Formula & Space group & Method & Remark & Result \\
\hline
Ba$_{17}$CdCr$_{12}$S$_{36}$ & P1 & HSE06 & the magnetic order is undecided & largest site-resolved magnetic moment 2.91 Bohr magnetons; magnetization 0.00 T; energy of the lowest non-ferromagnetic order relative to the ferromagnetic state -18 meV per magnetic atom \\
K$_{2}$CdO$_{2}$ & Pbcn & HSE06 & - & calculated band gap 2.7 eV \\
Mg3NiO4 & Pm-3m & r2SCAN+U & - & modulus of rigidity (G) 129 GPa; Young's modulus of elasticity 310 GPa \\
Hf$_{3}$SiN$_{2}$(10$\bar{1}$0) & P6$_{3}$/mmc & RPBE & - & RPBE adsorption energy of N -1.40 eV \\